Simulation summary

r²SCAN+rVV10 gives ordered K0.5Li1.5Se (space group Pmn2_1, no. 31) a crystal density of 2.85 g/cm³ and a cohesive energy (E_coh) of 3.18 eV atom⁻¹.
DFT-r2SCAN predicts that InNaTe2 (space group I4/mcm, no. 140) has a crystal density of 5.13 g/cm³, an E_compound − E_competing phases of 7 meV per atom and a cohesive energy (E_coh) of 2.75 eV atom⁻¹.
DFT-r2SCAN predicts that ordered Mg0.4Hg0.4Zn0.2Pd (space group P4/mmm, no. 123) has a crystal density of 10.85 g/cm³, an E_compound − E_competing phases of 43 meV per atom, a cohesive energy (E_coh) of 3.13 eV atom⁻¹ and a DOS at E_F of 0.39 per eV per atom.
DFT-r2SCAN gives GaLiO2 (space group Fd-3m, no. 227) a crystal density of 5.16 g/cm³ and a cohesive energy (E_coh) of 4.70 eV atom⁻¹. As measured, GaLiO2 (orthorhombic, Pna21) has a density of 4.17 g/cm³ (single crystal).
r²SCAN+rVV10 predicts that ZnC2N4H2 (space group P2_1/c, no. 14) has a crystal density of 2.69 g/cm³ and a cohesive energy (E_coh) of 4.61 eV atom⁻¹.
r²SCAN+rVV10 predicts that HgPSe2S (space group P-1, no. 2) has a crystal density of 5.46 g/cm³, an E_compound − E_competing phases of -6 meV per atom and a cohesive energy (E_coh) of 2.77 eV atom⁻¹.
r²SCAN+rVV10 gives Bi5Hg2Li3Na2 (space group P3m1, no. 156) a crystal density of 8.17 g/cm³, an E_compound − E_competing phases of 68 meV per atom, a cohesive energy (E_coh) of 2.05 eV atom⁻¹ and a DOS at E_F of 0.15 per eV per atom.
r²SCAN+rVV10 gives CaTe2O5 (space group Fmm2, no. 42) a crystal density of 5.37 g/cm³ and a cohesive energy (E_coh) of 4.37 eV atom⁻¹.